r2SCAN meta-GGA run on orthorhombic SrGa2Se2Te2 (Cccm, No. 66), on the lattice of BaGa2Se2Te2 (remark: without LO-TO splitting) finished: highest Γ-point phonon frequency = 259 cm⁻¹
r2SCAN meta-GGA run on rhombohedral intermetallic BaHfBi2 (R-3m, No. 166), +2% biaxial strain in the (0001) plane, other dimensions held (remark: without LO-TO splitting) finished: highest Γ-point phonon frequency = 117 cm⁻¹